First-principles data

We ran HSE06 on r²SCAN geometries on a Zn atom (bonded to 3 O; to 4 O without the defect; 1.80 Å from the defect) at an O vacancy (charge 0; the missing O was bonded to 1 In, 1 Ga and 2 Zn; nearest metals In at 1.5 Å, Ga at 1.8 Å, Zn at 1.8 Å, Zn at 2.8 Å and Ga at 3.7 Å) in amorphous In-Ga-Zn-O (In:Ga:Zn = 2:1:1) (remark: such values missed their lab check; a learned potential made the glass) and found that its ⁶⁷Zn quadrupolar coupling constant C_Q is -18.8 MHz.
When the ionization of [CeO(H2O)6]²⁺ in water to H⁺ and the conjugate base [Ce(OH)3(H2O)4]⁺ is calculated with ωB97M-V/C-PCM//B3LYP-D4 with no outer waters and a literature proton hydration energy (remark: the same calculation in ωB97M-V/SMD missed its lab check), the −log K_a at 25 °C is 1.1.
We ran harmonic transition-state theory on r²SCAN+rVV10//rev-vdW-DF2 on the loss of one H atom from adsorbed CH2CHCHC to the Rh(211) surface, leaving CHCHCHC* and H* (remark: the same calculation in rev-vdW-DF2 missed its lab check on barriers; the slab's lower magnetic state isn't used) and found that its log10 k_f(200 °C) in s⁻¹ is 8.7, its log10 k_f(300 °C) in s⁻¹ is 9.4, its log10 k_f(400 °C) in s⁻¹ is 9.9 and its log10 of the backward rate constant in site⁻¹ s⁻¹ at 300 °C and unit coverages is 7.2.
We ran PBEsol on HSE06 geometries on the copper-nitrogen pair (Cu_{i}–N_{O}) in alpha-quartz SiO2 (space group P3221) (charge -1, spin 1/2, about C1 symmetry, nucleus: Cu with 1 N at 1.90 Å, 1 Si at 2.31 Å and 1 O at 2.36 Å, part of the defect and with the most spin) (remark: not checked against measurements; this charge is never the stable one) and found that its nuclear quadrupole coupling constant e²qQ/h of ⁶³Cu is 52.5 MHz.
When the reaction [C11H19O2]* + MoCl5 → Cl* + [C11H19O2]MoCl4 at a full inhibitor layer of 2,2,6,6-tetramethyl-3,5-heptanedione (enol) (bound by Hthd + NH2* → C11H19O2* + NH3; 1.7 per nm²), less one molecule per cell, on amorphous Si3N4 with 4.3 NH2 and 4.3 NH per nm² (1.16 nm² cell, gas at 10 Pa) is calculated with transition-state theory on rev-vdW-DF2//r²SCAN+rVV10 (remark: not checked against measurements; a higher saddle may lie on the way; from a constrained structure, not a true saddle; its edge-sharing tetrahedra may be unusually reactive; its electronic state is in doubt; one patch of a glass that a learned potential made; the adsorbed precursor is ionized, so this holds only at about one per cell; the reference layer relaxed to a lower form; the slab has a lower form; with estimated vibrations), the log10 of the net rate per site in s⁻¹ at 250 °C, ignoring competing reactions is -26.0, the log10 of the net rate per site in s⁻¹ at 400 °C, ignoring competing reactions is -20.7 and the log10 of the net rate per site in s⁻¹ at 550 °C, ignoring competing reactions is -17.3.
When orthorhombic Rh2Si (space group Pnma) (0.2 at.% Si-rich) is calculated with r²SCAN + transition-state theory with r²SCAN vibrations (remark: this method missed its lab check on diffusion in compounds; a lower path may exist), the activation energy for net-transport (not tracer) diffusion of Si along the a axis at 300 °C is 1.57 eV, the base-10 logarithm of the net-transport diffusion coefficient of silicon along [100], as distinct from its tracer value, in cm²/s at 100 °C is -26.5, the base-10 logarithm of the net-transport diffusion coefficient of silicon along [100], as distinct from its tracer value, in cm²/s at 300 °C is -19.0, the base-10 logarithm of the net-transport diffusion coefficient of silicon along [100], as distinct from its tracer value, in cm²/s at 400 °C is -16.9, the a-axis diffusion prefactor D_0 for net transport of silicon, not tracer is 7e-06 cm²/s and the activation volume for net-transport (non-tracer) diffusion of Si along the a axis is 0.84 atomic volumes.
When Ta on Ga's site in wurtzite GaN (space group P63mc) is calculated with HSE06, the zero-phonon transition energy for hole capture by the q = +1 defect is 3.00 eV, the E_rel (h⁺ capture at q = +1) is 0.64 eV, the ⟨ħω⟩ (h⁺ capture, initial q = +1) is 84 meV, the lower limit on the Huang–Rhys factor for hole capture by a center of charge +1 is 7.6, the classical activation energy for non-radiative capture of a hole by the defect with charge +1 is 2.18 eV and the photoluminescence peak energy for radiative recombination of a valence-band hole with the defect in charge state +1 is 2.36 eV.
We ran r²SCAN+rVV10//rev-vdW-DF2 on the reaction Ru(CH3C(O)CC(CH3)O)(acac)2* → Ru(acac)2* + CH3C(O)CC(CH3)O* on Al-terminated RuAl(100) (acac: acetylacetonate) (remark: this method puts whole depositions too far uphill; close to its periodic image, so may depend on the cell's size) and found that its reaction energy at infinite separation of the adsorbed species is -1.71 eV.
When magnesium at a substitutional site in face-centered cubic Ir is calculated with r2SCAN (remark: the same calculation in PBEsol missed its lab check), the V_rel is 0.6 Å3, the slope of the defect formation energy versus biaxial strain in the (111) plane (tensile positive) is -23 meV/% and the strain derivative of the defect formation energy under uniaxial tension along [100] is -7 meV/%.
We ran r²SCAN+rVV10 on a free-standing (0001) film of 6 cation layers cut from α (corundum, R-3c) Al2O3 (indexed on a 4.8 × 4.8 × 13.0 Å cell, bare) (remark: not checked against measurements) and found that its mean bond length in cation plane 1 from each surface, averaged over both sides is 1.798 angstrom, its mean bond length in cation plane 2 from each surface, averaged over both sides is 1.900 angstrom and its mean bond length in cation plane 3 from each surface, averaged over both sides is 1.902 angstrom.
We ran PBEsol on vacancy-assisted diffusion of substitutional manganese on tantalum sites in θ-TaN (path: the lowest for long-range travel within one plane) (remark: a rival form or path lies close; a doubtful electronic state; not checked against measurements) and found that its E_m(ΔV/V_0 = -1.5%, hydrostatic strain) is 3.278 eV, its E_m(ΔV/V_0 = +1.5%, hydrostatic strain) is 3.081 eV, its E_m at +2% biaxial (001) in-plane strain is 2.822 eV, its E_m under [100] uniaxial stress at -1% strain (most favourable orientation) is 3.132 eV and its E_m under [100] uniaxial stress at +1% strain (most favourable orientation) is 3.085 eV.
We ran r²SCAN+rVV10 on wurtzite ZnO doped with 66.7% Mg on the cation sites ((0001)-oriented film at 0% biaxial strain, single Mg32Zn16O48 special quasirandom structure) and found that its effective coordination number of Mg is 4.0, its average bond distance of Mg to its bonded neighbors is 1.965 angstrom, its effective coordination number of Zn is 4.0, its average bond distance of Zn to its bonded neighbors is 1.976 angstrom, its effective coordination number of O is 4.0 and its average bond distance of O to its bonded neighbors is 1.969 angstrom.
We ran PBEsol (partly with r²SCAN force constants) + T-matrix and Boltzmann transport on a hafnium-on-carbon substitution in 3C-SiC (charge state +2, off-site Hf (interstitial–vacancy-like), free-carrier scattering neglected, defect concentration 1×10²⁰ cm⁻³) (remark: the same calculation in r2SCAN missed its lab check on dopants that give free carriers; the defect's scattering is probably a little low; from a small supercell, whose images affect the defect strongly) and found that its average inverse relaxation time for phonon-defect scattering at 2 THz (force-constant change ΔK only) is 0.72 ns⁻¹, its average inverse relaxation time for phonon-defect scattering at 3 THz (force-constant change ΔK only) is 4.7 ns⁻¹, its average inverse relaxation time for phonon-defect scattering at 4 THz (force-constant change ΔK only) is 25 ns⁻¹, its average inverse relaxation time for phonon-defect scattering at 6 THz (force-constant change ΔK only) is 220 ns⁻¹, its average inverse relaxation time for phonon-defect scattering at 8 THz (force-constant change ΔK only) is 220 ns⁻¹ and its average inverse relaxation time for phonon-defect scattering at 12 THz (force-constant change ΔK only) is 220 ns⁻¹.
When a Zn atom (bonded to 4 O; 2.60 Å from the defect) at interstitial H (charge -1; as a hydroxyl; nearest metals Ga at 2.6 Å, Zn at 2.6 Å, Zn at 2.7 Å, In at 3.0 Å and Ga at 3.2 Å) in amorphous InGaZnO4 is calculated with LAK on r²SCAN geometries (remark: such values missed their lab check; a learned potential made the glass; it may ionize in a larger cell; metals trap two of the electrons, and in HSE06 such forms are almost never as stable as charge +1; includes a lasting rearrangement of the glass), the ⁶⁷Zn quadrupolar coupling constant C_Q is 24.5 MHz.
When an In atom (neighbours O at 2.02, 2.05, 2.12 and 2.18 Å; nearest metal Ga at 3.11 Å; 2.12 Å from the defect) at an O vacancy (charge +1; the missing O was bonded to 3 In and 1 Ga; nearest metals In at 2.1 Å, In at 2.1 Å, Ga at 2.4 Å, In at 2.6 Å and In at 3.6 Å) in indium gallium oxide (amorphous, 3 In per 1 Ga) is calculated with r2SCAN (remark: not checked against measurements; a learned potential made the glass; it may ionize in a larger cell; this method's Ga and In couplings were 30 to 70% too small in two measured radicals; the isotropic part lacks core polarization; this form is never the stable one in HSE06), the ¹¹⁵In isotropic hyperfine coupling constant is 807 MHz, the weakest principal hyperfine coupling to the indium-115 nucleus is 771 MHz, the ¹¹⁵In A-tensor principal value (middle by absolute value) is 776 MHz and the largest-magnitude eigenvalue of the In-115 hyperfine matrix is 873 MHz.
When the reaction SiH2Br* → SiHBr* + H* on Si-terminated ZrSi2(021) (axes c < a < b) is calculated with rev-vdW-DF2 (remark: this method missed its lab check), the activation barrier relative to the adsorbed reactant is 0.51 eV.
We ran B3LYP-D4/C-PCM with no outer waters on aqueous [MoO2F(OH)3]³⁻ (distorted octahedral, doublet) and found that its largest harmonic vibrational wave number ν̃ is 3798 cm⁻¹.
When the gas-phase dissociative electron attachment e⁻ + GeCl2(NMe3) → GeCl(NMe3) + Cl⁻ is calculated with ωB97M-V//ωB97X-D3(BJ) (remark: not checked against measurements), the thermochemical reaction threshold ΔE(0 K) is 0.61 eV.
When wurtzite Al0.67Sc0.33N with 4.17% Ca and 4.17% Si on the cation sublattice (stress-free, one Al28Sc16Si2Ca2N48 SQS, homogeneous ferroelectric reversal along the path through the layered-hexagonal nonpolar reference) is calculated with LDA (remark: the same calculation in r2SCAN+rVV10 missed its lab check; real films switch at far lower fields), the intrinsic coercive field from max. dE/dP along the path, forward switching is 9.4 MV/cm and the intrinsic coercive field from the maximum slope of the switching path, backward is 9.1 MV/cm.
When AB-type thermal ALD of Ni2Si (A = Ni(CO)4, B = SiH3N(CH3)2) on the Ni-terminated δ-Ni2Si(100) surface in the b < a < c cell setting (doses: 10 Pa for 2 s then 100 Pa for 10 s, with 5 s purges) is calculated with a mean-field microkinetic model on rev-vdW-DF2 (worse than guessing on published processes) (remark: this model missed its lab check; growth from the precursor alone may be false; the model has no sink for the precursor's carbon, so any that stays limits growth; saturation is unsure, as dense layers rebuild the surface; unlimited, CVD-like growth from an endless supply of gas, off the film's composition, with solid C favoured), the net Ni GPC at 400 °C is 160000 atoms/nm² and the net Si GPC at 400 °C is 310000 atoms/nm².
We ran B2GP-PLYP-D3(BJ)//ωB97X-D3(BJ) on the gas-phase dissociative ionization e⁻ + InCl2(NEtMe) → InCl(NEtMe)⁺ (rearranged) + Cl + 2 e⁻ (remark: not checked against measurements) and found that its thermochemical reaction threshold ΔE(0 K) is 10.58 eV.
We ran ωB97M-V//r²SCAN+rVV10 on the ligand transfer F* + Hacac → acac* + HF, which hands acac to the added Zr atom (originally bonded to 6 F) on β-ZrF4(100) with one added ZrF4 unit (1.54 nm² surface cell) (remark: not checked against measurements; a surface atom is also pulled from its site) and found that its ΔE (separated reactants → separated products) is -0.66 eV, its reaction energy from the separated reactants to the adsorbed products, before desorption is -1.38 eV and its ΔE_des of the gaseous product is 0.73 eV.
When antisite hafnium on the aluminum sublattice in orthorhombic HfAl (space group Cmcm) is calculated with r²SCAN + dilute-defect thermodynamics (remark: not checked against measurements), the low-T effective defect formation energy, E_f^eff, for the on-stoichiometry crystal is 1.33 eV.
We ran B2GP-PLYP-D3(BJ)//ωB97X-D3(BJ) on the gas-phase dissociative electron attachment e⁻ + AsCl2(SMe) → AsCl2 + SMe⁻ (remark: not checked against measurements) and found that its thermochemical reaction threshold ΔE(0 K) is 0.76 eV.